Calculations on Al substituting for Zn (next to 12 Zn) in PdZn7 in Fm-3m (1 in 28) with PET-OMat-S (machine-learned potential) yield a substitutional energy of 0.04 eV.
Calculations on BaCu2P2 in I4/mmm, no. 139 with MACE-MPA-0 (machine-learned potential) yield a B_0 of 58 GPa.